First-principles data

Formula	Symmetry	Case	Method	Remark	Result
In3Ag3Sb2	Pmm2	-	DFT-PBEsol	-	density of states within about 0.2 eV of the Fermi energy 0.409 states/eV per atom
ScLu3N	Pm-3m	at 1.5 GPa	DFT-PBEsol	-	density of states within about 0.2 eV of the Fermi energy 1.235 states/eV per atom
CsCl-type RuHf	-	-	DFT-PBEsol	-	density of states within about 0.2 eV of the Fermi energy 0.228 states/eV per atom; Fermi-surface average of vF 7.346 10⁵ m/s; Hill shear modulus 105.0 GPa; VRH Young's modulus 271.2 GPa; elastic stiffness constant C11 406.4 GPa; elastic stiffness constant C44 85.51 GPa
PtZrSe3Te	-	free-standing 2D crystal	DFT (LDA)	-	density of states within about 0.2 eV of the Fermi energy 0.266 states/eV per atom
MnCoO3	R-3	-	DFT-PBEsol	-	density of states within about 0.2 eV of the Fermi energy 0.576 states/eV per atom; maximum spin magnetic moment on a single atom 2.535 μB
hexagonal vanadium diboride	-	-3% biaxial strain in the (0001) plane, other dimensions held	DFT-PBEsol	-	density of states within about 0.2 eV of the Fermi energy 0.381 states/eV per atom; Fermi-surface average of vF 5.235 10⁵ m/s; strain-induced change in total energy 38.19 meV/atom; mean in-plane stress σ∥ (positive = tensile) -28.55 GPa
Fe4Co3Ni	Cmmm	-1.5% biaxial strain in the (001) plane	DFT-r2SCAN	-	density of states within about 0.2 eV of the Fermi energy 0.821 states/eV per atom; spin polarisation of the electronic states near the Fermi level -70.14 %; maximum spin magnetic moment on a single atom 2.980 μB
TiSi3C4	Cm	-	DFT-r2SCAN	-	density of states within about 0.2 eV of the Fermi energy 0.182 states/eV per atom
CuInH2O2	P-4m2	at 2 GPa	PBE+D3(BJ)	doubtful	density of states within about 0.2 eV of the Fermi energy 0.094 states/eV per atom
GaReBe4	F-43m	-	DFT-PBEsol	-	density of states within about 0.2 eV of the Fermi energy 0.537 states/eV per atom
HgPb2Te3	Imm2	on the lattice of Cd2HgTe3	DFT-PBE	-	density of states within about 0.2 eV of the Fermi energy 0.392 states/eV per atom
CoMnIrSi	F-43m	-	DFT-PBEsol	doubtful	density of states within about 0.2 eV of the Fermi energy 0.256 states/eV per atom; spin polarisation of the electronic states near the Fermi level 94.97 %